Calculated properties

a-InGaZnO₄ (cooling rate 270 K/ps), Ga atom (with a share of the trapped electrons; neighbours O at 1.86, 1.87 and 1.90 Å; nearest metal Ga at 2.37 Å; 4.18 Å from the defect) at interstitial H (charge -1; as a hydroxyl; nearest metals Ga at 2.3 Å, Ga at 2.6 Å, In at 2.9 Å, Ga at 2.9 Å and Zn at 3.0 Å) by r²SCAN ΔSCF (remark: not checked against measurements; a learned potential made the glass; metals trap two of the electrons, and in HSE06 such forms are almost never as stable as charge +1; includes a lasting rearrangement of the glass; without the cell's charged background, about 0.2 eV higher per unit of positive charge) → ΔEB(Ga 2p) with respect to the pristine-film Ga average -0.42 eV
SiO₂ on polar GaN surfaces, Ga atom (bonded to 3 O at 1.81 to 1.90 Å and 1 N at 2.03 Å; 5.4 Å from the defect's centre; 1.2 Å into the amorphous SiO2 from the interface at the N face (000-1) of GaN) at interstitial H (charge +1; 2.4 Å into the amorphous SiO2 from the interface at the N face (000-1) of GaN) in a stack by r²SCAN ΔSCF on HSE06 geometries (remark: atoms' shifts narrowly missed their lab check; one small model of the interface; includes this model's interface dipole) → Ga 2p XPS peak shift towards higher binding energy from the mean peak position inside defect-free GaN 0.87 eV
amorphous In-Ga-Zn-O (In:Ga:Zn = 1:4:1), Ga atom (with a share of the trapped electrons; neighbours O at 1.87, 1.89 and 1.93 Å; nearest metal In at 2.60 Å; 3.46 Å from the defect) at interstitial H (charge -1; as a hydroxyl; nearest metals Ga at 2.4 Å, Ga at 2.4 Å, Ga at 2.5 Å, In at 2.7 Å and In at 2.9 Å) by r²SCAN ΔSCF (remark: not checked against measurements; a learned potential made the glass; metals trap two of the electrons, and in HSE06 such forms are almost never as stable as charge +1; includes a lasting rearrangement of the glass; without the cell's charged background, about 0.2 eV higher per unit of positive charge) → ΔEB(Ga 2p) with respect to the pristine-film Ga average -0.41 eV
amorphous In-Ga-Zn oxide (In:Ga:Zn = 2:1:3), Ga atom (neighbours O at 1.82, 1.86, 1.91, 2.06 and 2.15 Å; nearest metal Zn at 2.66 Å), defect-free, quenched sample 2 by r²SCAN ΔSCF (remark: not checked against measurements; a learned potential made the glass) → ΔEB(Ga 2p) with respect to the pristine-film Ga average -0.11 eV
glassy Ga₂O₃, Ga atom (with a share of the trapped electrons; neighbours O at 1.93, 1.93 and 1.94 Å; nearest metal Ga at 2.46 Å; 1.14 Å from the defect) at an O vacancy (charge 0; the missing O was bonded to 3 Ga; nearest metals Ga at 1.1 Å, Ga at 1.7 Å, Ga at 2.6 Å, Ga at 3.1 Å and Ga at 3.5 Å) by LAK ΔSCF on r²SCAN geometries (remark: not checked against measurements; a learned potential made the glass) → ΔEB(Ga 2p) with respect to the pristine-film Ga average 0.03 eV
amorphous Ga-Zn oxide (Ga:Zn = 5:1), Ga atom (neighbours O at 1.80, 1.85 and 1.90 Å; H at 1.58 Å; nearest metal Ga at 3.08 Å; 1.58 Å from the defect) at an O vacancy holding one H (charge +1; as H on metal; the missing O was bonded to 3 Ga; nearest metals Ga at 1.8 Å, Ga at 2.0 Å, Ga at 2.0 Å, Zn at 3.2 Å and Ga at 3.4 Å) by LAK ΔSCF on r²SCAN geometries (remark: not checked against measurements; a learned potential made the glass; includes a lasting rearrangement of the glass; without the cell's charged background, about 0.2 eV higher per unit of positive charge) → ΔEB(Ga 2p) with respect to the pristine-film Ga average -0.14 eV
Ga-Zn-O in the amorphous phase (Ga:Zn at. ratio 1:1), Ga atom (with a share of the trapped electrons; neighbours O at 1.82, 1.90 and 1.90 Å; nearest metal Ga at 2.36 Å; 1.72 Å from the defect) at an O vacancy (charge 0; the missing O was bonded to 3 Ga; nearest metals Ga at 1.5 Å, Ga at 1.7 Å, Ga at 2.7 Å, Zn at 3.1 Å and Zn at 3.2 Å) by LAK ΔSCF on r²SCAN geometries (remark: not checked against measurements; a learned potential made the glass) → ΔEB(Ga 2p) with respect to the pristine-film Ga average -0.64 eV
HfZrO4 (space group Pc), Ga on Hf's site next to N on O's site, polar orthorhombic phase, Hf and Zr in alternate (001) planes, charge -2, on the O site with 2 Hf at 2.12 to 2.24 Å and 2 Zr at 2.15 to 2.26 Å, atom: Ga with 4 O at 1.94 to 2.30 Å and 1 N at 1.95 Å, part of the defect by HSE06 ΔSCF on r²SCAN geometries (remark: such values missed their lab check, which had only other elements) → Ga 2p core-level binding energy shift relative to substitutional Ga on the Hf site in charge state -1 -0.45 eV
cubic indium oxide, Ga-vacancy pair (Ga_In–V_O), charge +2, on the In site with 6 O at 2.13 to 2.23 Å, atom: Ga with 5 O at 1.88 to 2.09 Å, part of the defect by r²SCAN ΔSCF (remark: such values missed their lab check, which had only other elements) → Ga 2p core-level binding energy shift relative to substitutional Ga on the In site in charge state 0 0.79 eV, initial-state Ga 2p binding-energy shift with respect to the Ga_In defect with charge 0 0.82 eV, final-state screening term in ΔEB(Ga 2p) relative to Ga_In(q = 0) -0.03 eV
amorphous In-Ga-Zn oxide (In:Ga:Zn = 5:1:3), Ga atom (neighbours O at 1.80, 1.84 and 1.91 Å; H at 1.65 Å; nearest metal Zn at 3.15 Å; 1.65 Å from the defect) at an O vacancy holding one H (charge -1; as H on metal; the missing O was bonded to 2 In, 1 Ga and 1 Zn; nearest metals Ga at 2.0 Å, In at 2.2 Å, In at 2.2 Å, Zn at 2.3 Å and In at 3.4 Å) by HSE06 ΔSCF on r²SCAN geometries (remark: not checked against measurements; a learned potential made the glass; it may ionize in a larger cell; metals trap two of the electrons, and in HSE06 such forms are almost never as stable as charge +1; without the cell's charged background, about 0.2 eV higher per unit of positive charge) → ΔEB(Ga 2p) with respect to the pristine-film Ga average -0.24 eV
cubic gallium arsenide, N substituting for As, charge 0, atom: Ga with 1 N at 2.07 Å and 3 As at 2.50 to 2.51 Å, 2.1 Å from the defect by PBEsol ΔSCF on r²SCAN geometries (remark: such values missed their lab check, which had only other elements; one k-point can split like atoms by about 0.3 eV) → Ga 2p binding energy shift with respect to the pristine bulk 0.25 eV
amorphous In-Ga-Zn-O (In:Ga:Zn = 4:2:3), Ga atom (with a share of the trapped electrons; neighbours O at 1.88, 1.93 and 1.94 Å; nearest metal Zn at 2.46 Å; 3.49 Å from the defect) at interstitial H (charge -1; as a hydroxyl; nearest metals In at 2.3 Å, In at 2.5 Å, Zn at 2.5 Å, In at 2.6 Å and In at 2.8 Å) by r²SCAN ΔSCF (remark: not checked against measurements; a learned potential made the glass; metals trap two of the electrons, and in HSE06 such forms are almost never as stable as charge +1; without the cell's charged background, about 0.2 eV higher per unit of positive charge) → ΔEB(Ga 2p) with respect to the pristine-film Ga average -0.45 eV